DFT results

PBE0-D3(BJ) run on gaseous Al(GeH3)Cl2 finished: Al-Ge bond distance, center to ligand = 2.444 Å, Al-Cl bond distance, center to ligand = 2.090 Å, IAO charge on the central Al = 0.83 e, central-atom Al charge from Bader charge analysis = 2.18 e